DFT results

[r2SCAN meta-GGA] W substituting for Ru at the Σ3 (112)[1-10] symmetric tilt grain boundary in CsCl-type RuAl, segregant areal density 1.15 nm^-2: nearest-neighbour W–Ru spacing (minimum) = 2.40 Å, nearest-neighbour W–Al spacing (minimum) = 2.62 Å, W solute Bader net charge = -0.21 e, expansion normal to the boundary relative to the clean boundary = 0.02 Å